First-principles data

1. AlN(10-10), with one OH on each top Al and one H on each top N, etch step *NH + HBr(g) → Br (held as an anion, near the surface but with no covalent bond to it) + *NH-H (HBr splitting its H-Br bond), 0.93 nm² cell: r2SCAN+rVV10 (remark: not checked against measurements; other bonds change too; the surface is metastable, as it has a lower form) reaction energy (from the separated reactants to the product) -0.95 eV
2. Cu in Fm-3m, Co-P pair (Co on Cu's site and P on Cu's site), 108-site supercell, 3.59 Å apart, on lattice sites 3.57 Å apart, sharing 4 host neighbours: r2SCAN meta-GGA (remark: this method missed its lab check on indium's pairs in Cu and Ag; a lower filling of the d orbitals may be missing) binding energy (positive if they attract) -0.043 eV
3. 3C-SiC in F-43m, Cu on Si's site, charge -1, 2 unpaired electrons, no free-carrier scattering, 1e20 defects/cm³: PBEsol (partly with r2SCAN force constants) + T-matrix and Boltzmann transport (remark: the same calculation in r2SCAN missed its lab check on dopants that give free carriers; the defect's scattering is probably a little low; leaves out scattering by the defect's spin or reorientation; rough, as its electronic state depends on the k-points; sensitive to a small gap between the defect's levels) mean phonon-defect scattering rate (2 THz) 91 ns⁻¹, mean phonon-defect scattering rate (3 THz) 820 ns⁻¹, mean phonon-defect scattering rate (4 THz) 170 ns⁻¹, mean phonon-defect scattering rate (6 THz) 280 ns⁻¹, mean phonon-defect scattering rate (8 THz) 130 ns⁻¹, mean phonon-defect scattering rate (12 THz) 120 ns⁻¹
4. InAs in F-43m, in tension along [210], other stresses relaxed: r2SCAN meta-GGA shortest In-As distance (among the unstrained crystal's neighbours, at the highest stress) 2.65 Å, longest In-As distance (among the unstrained crystal's neighbours, at the highest stress) 2.88 Å
5. gaseous Ti(N(CH3)2)(HCOO)Cl2: ωB97X-D3(BJ) dipole moment 4.85 D
6. amorphous oxide of In and Zn in the atomic ratio 2:1, Zn atom (bonded to 4 O; 3.67 Å from the defect) at interstitial H (charge +1; as a hydroxyl; nearest metals Zn at 2.3 Å, In at 2.6 Å, In at 2.7 Å, In at 2.7 Å and In at 2.8 Å): HSE06 on r2SCAN geometries (remark: such values missed their lab check; a learned potential made the glass; the structure isn't a minimum in HSE06) quadrupole coupling C_Q of ⁶⁷Zn -24.7 MHz
7. gaseous RuI(CO), name: carbonyliodoruthenium: binary-encounter-Bethe (BEB) theory on G0W0 levels//ωB97X-D3(BJ) (remark: not checked against measurements; a ground state's spin is unsure) electron-impact ionization rate coefficient (Maxwellian electrons, kT = 2 eV) 9.6e-16 m³/s, electron-impact ionization rate coefficient (Maxwellian electrons, kT = 3 eV) 6e-15 m³/s, electron-impact ionization rate coefficient (Maxwellian electrons, kT = 5 eV) 3e-14 m³/s, electron-impact ionization rate coefficient (Maxwellian electrons, kT = 10 eV) 1.3e-13 m³/s
8. reaction Ru(C6H6)(tmm)* → Ru(tmm)* + C6H6* on Ru(0001) precovered with 7.5 CO per nm², 1.59 nm² cell, tmm: trimethylenemethane: RPBE//rev-vdW-DF2 (remark: DFT didn't follow the whole path; the reactant is unbound in this method, so this means little) activation barrier from the adsorbed reactant 0.98 eV
9. (2×1) Ge(100) with one bromine atom chemisorbed on each atom of the surface dimers, etch step (*Ge)GeBr3 + HCl(g) → *GeH + GeBr3Cl(g) (HCl breaking the last Ge-Ge back bond; once the site has reacted with 2 Br2), 1.28 nm² cell: HSE06-D3(BJ)//r2SCAN+rVV10 (remark: includes the strain of a crowded layer; its k-points omit Γ, so the gap may be too wide; may include the relief of strain in an etched pit; other bonds change too) calculated gap of the thin slab with its surface states (after the step, with any gaseous product gone) 1.77 eV, highest occupied level of the slab (after the step, with any gaseous product gone, relative to vacuum) -6.36 eV, lowest unoccupied level of the slab (after the step, with any gaseous product gone, relative to vacuum) -4.59 eV
10. rutile GeO2 in P42/mnm, F on O's site next to N on O's site, charge +1, spin 1/2, about C2v symmetry, nucleus: O with 3 Ge at 1.88 to 1.91 Å, 3.18 Å from the atom with the most spin, mean of 2 alike: PBEsol on HSE06 geometries isotropic ¹⁷O hyperfine coupling a 0.64 MHz, axial ¹⁷O hyperfine coupling b (A∥ = a + 2b) -0.44 MHz, quadrupole coupling eQVzz/h of ¹⁷O 7.78 MHz, net spin on the atom (in its Voronoi cell) 0.001 electrons
11. Al5Mo in R-3c, interstitial N next to a vacancy of Mo: RPBE + defect scattering theory (remark: not checked against measurements; probably only metastable against splitting into two defects) residual resistivity in the dilute limit (averaged over directions) 85.4 μΩ cm per at.%
12. monoclinic HfO2 in P21/c, F on O's site next to La on Hf's site, charge -2, on the O site with 3 Hf at 2.04 to 2.14 Å, atom: F with 3 Hf at 2.07 to 2.74 Å, 2 O at 2.29 to 2.44 Å and 1 La at 2.42 Å, part of the defect: HSE06 ΔSCF on r2SCAN geometries (remark: such values missed their lab check, which had only other elements) core-level F 1s binding-energy shift (relative to F on O's site at charge +1) -1.76 eV
13. wurtzite gallium mononitride in P6_3mc, (Mn_Ga + S_N) complex, charge +1, Cs symmetry, local vibrational mode: the 2nd highest of 3, in a phonon gap: HSE06 at r2SCAN's lattice (remark: its lab check passed, but had no case like this) harmonic wavenumber 397 cm-1
14. periclase (magnesium monoxide), (Sc_Mg + H_i) complex, charge +1, spin 1/2, about C3v symmetry, nucleus: H with 4 O at 1.74 to 1.98 Å, 3 Mg at 1.88 Å and 1 Sc at 1.93 Å, part of the defect and with the most spin: r2SCAN on HSE06 geometries (remark: this charge is never the stable one) isotropic ¹H hyperfine coupling a 1063 MHz, axial ¹H hyperfine coupling b (A∥ = a + 2b) 2.60 MHz, net spin on the atom (in its Voronoi cell) 0.441 electrons
15. amorphous In-Ga-Zn oxide (In:Ga:Zn = 2:1:1), O atom (bonded to 2 In, 1 Ga and 1 Zn; 2.79 Å from the defect) at interstitial H (charge -1; as H on metal; nearest metals Ga at 1.6 Å, In at 2.6 Å, Ga at 2.7 Å, Zn at 2.7 Å and Ga at 2.8 Å): r2SCAN meta-GGA (remark: not checked against measurements; a learned potential made the glass; usually not the lowest form at this charge; without the cell's charged background, about 0.2 eV higher per unit of positive charge; with the core hole its sign may differ) initial-state O 1s binding-energy shift (relative to its element's mean in the defect-free film) 0.48 eV, initial-state O 1s binding-energy shift (relative to the same atom without the defect) -0.02 eV
16. Li interstitial near the amorphous HfO2/amorphous In3GaZn2O8 interface, 0.3 Å into the amorphous In3GaZn2O8 from interface 2, bonded to 4 O + 1 Zn at charge +1, Fermi level at the VBM of amorphous In3GaZn2O8, against bcc Li: HISS (remark: one site in one model; a hybrid's energy for a metal is a doubtful reference; not checked against measurements) formation energy (charge +1) -4.92 eV
17. α-quartz silicon(IV) oxide in P3_221, (C_O + K_i) complex, net spin 1 μB at charge +2 and 2 μB at charge +1, in a metastable form at charge +1: r2SCAN meta-GGA (remark: it has rearranged away from the named sites; a lower electronic state was found; one vibration describes it poorly; from an extrapolated curve; such values missed their lab check) Huang Rhys factor (charge +2, from the geometry of charge +1) 45
18. non-crystalline In–Ga–Zn oxide with [In]:[Ga]:[Zn] = 1:1:2, Zn atom (neighbours O at 1.92, 1.97, 2.00 and 2.21 Å; nearest metal Zn at 2.91 Å; 2.33 Å from the defect) at interstitial H (charge +1; as a hydroxyl; nearest metals Zn at 2.3 Å, Zn at 2.4 Å, Ga at 2.8 Å, Zn at 3.1 Å and Ga at 3.2 Å): LAK ΔSCF on r2SCAN geometries (remark: not checked against measurements; a learned potential made the glass; without the cell's charged background, about 0.2 eV higher per unit of positive charge) core-level Zn 2p binding-energy shift (relative to its element's mean in the defect-free film) 0.57 eV
19. O interstitial near the amorphous ZrO2/amorphous SiO2 interface, 0.6 Å into the amorphous ZrO2 from interface 1, bonded to 2 O at charge +2, bonded to 2 Si + 1 Zr at charge -2: HISS (remark: one site in one model; shallow levels aren't counted; includes a wider rearrangement of the stack; the defect moves or rebonds away from this site; its depth differs with its charge) stable charge with the Fermi level at the VBM of amorphous ZrO2 2 e, stable charge with the Fermi level at the CBM of amorphous ZrO2 -2 e
20. luzonite Ga0.75Al0.25As, Hf_Ga defect, an ordered alloy: r2SCAN with HSE06 band edges (remark: this method missed its lab check on levels) zero phonon line (hole capture at charge 0) 1.33 eV, relaxation energy (hole capture at charge 0) 0.06 eV, emission width at 300 K (hole capture at charge 0) 0.13 eV
21. In on Si's site near the interface of amorphous SiO2 on amorphous InGaZnO4, 2.1 Å into the amorphous SiO2 from interface 1, at a site bonded to 4 O: r2SCAN meta-GGA (remark: one site in one model; a metastable level in HSE06; includes a wider rearrangement of the stack; the same calculation in HSE06 missed its lab check) transition level above valence band of amorphous InGaZnO4 (0/-1) 0.50 eV
22. pristine Mo(110), Al atom (in CH3Al; bonded to C, and to 4 Mo of the surface) of reacted AlMeCl2 (split into CH3Al (on Mo) and 2 × Cl (on Mo)), coverage 0.89 per nm²: RPBE ΔSCF on r2SCAN+rVV10 geometries (remark: its lab check passed, but had no case like this; its calibration, in a metal, may not carry over; other products may be lower) core-level Al 2p3/2 binding energy (from the Fermi level, calibrated to one measured line) 72.04 eV
23. ordered Mg0.25Zn0.75Se in P-43m, Sc_Zn defect, an ordered alloy, in the growth that favours it most, with chemical potentials relative to the elements of -2.4 eV for Sc and 0 eV for Zn: r2SCAN with HSE06 band edges + a polaron self-interaction correction (remark: not checked against measurements) formation energy with Fermi level at valence band top (charge 0) 1.49 eV
24. gas-phase dissociation BMe2(hfac)⁻ → BMe2 + hfac⁻, hfac: hexafluoroacetylacetonato: ωB97M-V//ωB97X-D3(BJ) (remark: not checked against measurements) dissociation energy at 0 K 3.94 eV
25. bare tetragonal SrTiO3(001), TiO2-ended, ordered monolayer of the phosphonic acid C4H11O3P (R-PO(OH)2 → RPO3H* + H*, R = butyl, H* on a surface anion): rev-vdW-DF2 (remark: not checked against measurements; a small difference, which magnifies errors) reaction energy per added molecule (on going from 2.20 to 3.30 per nm², negative if favourable) -3.4 eV
26. the gas-phase ligand exchange WH(O)Cl3 + BH3 → WH2(O)Cl2 + BH2Cl: PBE0-D3(BJ)//ωB97X-D3(BJ) (remark: not checked against measurements) reaction enthalpy at 298 K -29.5 kJ/mol
27. F-terminated m-HfO2(-111) (18.3 F nm⁻²), reaction Hf* + PEt3(g) → Hf(PEt3)* at a top Hf atom (originally bonded to 6 F; already out on the surface, 6.3 Å from its lattice site), in a rebuilt form of the surface, 1.31 nm² cell: RPBE//r2SCAN+rVV10 (remark: not checked against measurements; the surface has many rebuilt forms, and lower ones may exist; the surface is metastable, as it has a lower form) reaction energy of the ligand's uptake -0.31 eV
28. gaseous Bi(OH), name: hydroxobismuth: binary-encounter-Bethe (BEB) theory on Hartree-Fock orbitals with an ωB97M-V threshold (remark: this method missed its lab check) peak total electron-impact ionization cross section 6.61 Å²
29. Si2H6* → SiH3SiH2* + H* on Rh(111) already carrying 11.9 × 10¹⁴ F adatoms/cm², 1.01 nm² cell: harmonic transition-state theory on r2SCAN+rVV10//rev-vdW-DF2 (remark: the same calculation in rev-vdW-DF2 missed its lab check on clean surfaces' barriers; an adsorbed state may be short-lived; it may split as it lands; the saddle has no imaginary mode on a rigid slab; the slab's lower magnetic state isn't used; may be too fast, as any rise to the separated fragments isn't counted; a reactant or product has no intact minimum) log10 of the forward rate constant in s⁻¹ (200 °C) 11.4, log10 of the forward rate constant in s⁻¹ (300 °C) 11.6, log10 of the forward rate constant in s⁻¹ (400 °C) 11.8
30. an extra C atom in amorphous Al60Ti40, in one cell, at the most stable site, with nearby atoms Al 2.04, Ti 2.06, Ti 2.06, Al 2.08, Ti 2.19, Ti 2.23 Å away, without zero-point energy: r2SCAN meta-GGA (remark: not checked against measurements; a learned potential made the glass) solution energy at the most stable site (per atom, from diamond) -1.33 eV
31. a free-standing (100) film of 6 cation layers cut from polar orthorhombic (Pca21) ZrO2, polar axis c, 1×2 cell, bare, doped with 1 Al for Zr and 1 F for O per 51 Å² cell, dopants in the outermost cation layer: PBEsol on r2SCAN+rVV10 geometries (remark: the same calculation in r2SCAN+rVV10 missed its lab check; the doped film is only metastable; the doped film is only metastable with the dopants in the middle) segregation energy from the film's middle (negative if favorable) -1.408 eV per Al
32. Zr(cyclo[C(CH2)CHCHCHCH])(MeCp) adsorbed on Si-terminated ZrSi2(021) (axes c < a < b): rev-vdW-DF2 shortest bond from adsorbate Zr to surface Si 2.70 Å, shortest bond from adsorbate Zr to surface Zr 3.71 Å, shortest bond from adsorbate C to surface Si 1.94 Å, longest Zr-C bond length within the adsorbate 2.69 Å, longest C-C bond length within the adsorbate 1.50 Å